First-principles data

[r2SCAN+rVV10 with PBEsol's Born charges and ε∞] rutile TiO2 supercell (12 formula units) containing 1 oxygen vacancy and 1 Sr substituting for Ti, lowest-energy arrangement identified, unstressed, P1, a ≤ b in the ideal rutile setting, single-domain constant-strain response at 0 K (remark: this method missed its lab check; the rutile cell is probably only metastable; the rutile cell is partly reconstructed; the rutile cell can't hold a distortion that may lower it; the cell is polar, so this may be a frozen ferroelectric's response; undoped rutile TiO2 comes out much too soft): effective dielectric constant along the b axis over a ±1 MV/cm field range = 67.8, electric-field-induced polarisation at 1 MV/cm along the stiffer of +b and −b = 5.81 μC/cm², stored energy density at 1 MV/cm along the b axis for the stiffer field polarity = 2.90 J/cm³, field-induced polarization at 1 MV/cm along b in the softer sense = 6.02 μC/cm², dielectric energy density at 1 MV/cm applied in the more easily polarised sense of the b axis = 3.03 J/cm³
[GGA-PBEsol] rs-BaO (16-f.u. supercell, 4 Ba replaced with Ca), constant-strain, single-domain values at 0 K for one stress-free quasirandom P1 structure, pseudocubic axes ordered a ≤ b ≤ c (remark: not checked against measurements; the cell is polar, so this may be a frozen ferroelectric's response): dielectric constant along a between fields of ±1 MV/cm = 52.8, induced polarization P_ind (1 MV/cm, E ∥ a, stiffer sense) = 4.22 μC/cm², energy storage density at 1 MV/cm along the a axis, in the stiffer sense = 1.98 J/cm³, induced polarization along the a axis at 1 MV/cm for the softer field polarity = 4.95 μC/cm², energy storage density at 1 MV/cm along the a axis, in the softer sense = 2.48 J/cm³